Computed values

The recoil ejection of F from the surface of fluorinated monoclinic HfO2(001), with 7.6 bridging F per nm² (kick 50° from the outward normal at a random open azimuth to the F atom, which has 2 F-Hf bonds to the surface and is outermost, 1.06 nm² cell at 0 K) was studied in r2SCAN molecular dynamics (remark: not checked against measurements), where its outward kinetic energy left to the F once it has escaped (estimated after a recoil of 13.85 eV) equals 0.09 eV, its outward kinetic energy left to the F once it has escaped (estimated after a recoil of 14.82 eV) equals 0.59 eV and its outward kinetic energy left to the F once it has escaped (estimated after a recoil of 16.44 eV) equals 1.32 eV.

Within RPBE ΔSCF on r2SCAN+rVV10 geometries, a C atom (in C5MoO5; bonded to O and Mo; one of 2 alike) of the adsorbed product of the step Mo(CO)6 → Mo(CO)5* + CO* on pristine tantalum (110) substrate (coverage 0.81 per nm²) (remark: not checked against measurements; the product may have lower forms) is found to have a core-level C 1s binding-energy shift (relative to C bonded to O and Mo in gaseous hexacarbonylmolybdenum, after adding the adsorbate-free surface's work function) of -2.79 eV.

polar orthorhombic (Pca21) ZrO2 with Ge on 3.12% of the cation sites and Ti on 3.12% of the cation sites (stress-free, one quasi-random Zr30GeTiO64 cell, lowest unconstrained path found for polarization reversal in 32 formula units) was studied in DFT (LDA) (remark: not checked against measurements), where its switching barrier equals 14.5 meV per formula unit.

An In atom (bonded to 4 O; to 5 O without the defect; 2.30 Å from the defect) at an O vacancy (charge +2; the missing O was bonded to 2 In and 1 Ga; nearest metals In at 2.3 Å, In at 2.4 Å, Ga at 3.3 Å, In at 3.4 Å and In at 3.6 Å) in a-InGaO (In:Ga = 1:1) was studied in DFT-r2SCAN (remark: not checked against measurements; a learned potential made the glass; without the cell's charged background, about 0.2 eV higher per unit of positive charge; with the core hole its sign may differ), where its initial-state In 1s binding-energy shift (relative to its element's mean in the defect-free film) equals 0.74 eV and its initial-state In 1s binding-energy shift (relative to the same atom without the defect) equals 0.45 eV.

Within HSE06 on r2SCAN+rVV10 geometries, Ca-substituted Zn<sub>0.67</sub>Mg<sub>0.33</sub>O in the zinc blende structure, with a Ca cation site fraction of 16.7% (stress-free, one quasi-random Zn24Mg16Ca8O48 cell) (remark: this method missed its lab check) is found to have a calculated band gap (counting any defect levels) of 3.53 eV.

Within DFT-r2SCAN, an O atom (bonded to 4 Zn; 3.32 Å from the defect) at interstitial H (charge -1; as H on metal; nearest metals Zn at 1.6 Å, Zn at 1.8 Å, Ga at 3.2 Å, Ga at 3.4 Å and Zn at 3.5 Å) in a-GaZnO (Ga:Zn = 1:2) (remark: not checked against measurements; a learned potential made the glass; usually not the lowest form at this charge; includes a lasting rearrangement of the glass; without the cell's charged background, about 0.2 eV higher per unit of positive charge; with the core hole its sign may differ) is found to have an initial-state O 1s binding-energy shift (relative to its element's mean in the defect-free film) of -0.40 eV and an initial-state O 1s binding-energy shift (relative to the same atom without the defect) of -0.46 eV.

An O atom (bonded to C, and to La of the surface; accepting an H bond from O) of intact adsorbed acetylacetone (enol) on La<sub>2</sub>O<sub>3</sub>(0001) (hexagonal phase, clean surface) (coverage 0.83 per nm²) was studied in HSE06 ΔSCF on r2SCAN+rVV10 geometries (remark: not checked against measurements; at best metastable, as a reacted form is lower; a little less sure, as it converged slowly), where its core-level O 1s binding-energy shift (relative to O bonded to C in gaseous Hacac) equals -1.85 eV.

Within RPBE//rev-vdW-DF2, Rh(EtCp)(CO)2 adsorbed on Rh(111) precovered with 10.2 H per nm² (1.57 nm² cell) (remark: the same calculation in rev-vdW-DF2 missed its lab check on clean surfaces; it may split as it lands) is found to have a change in adsorption energy from the clean surface (positive if weaker) of 0.26 eV.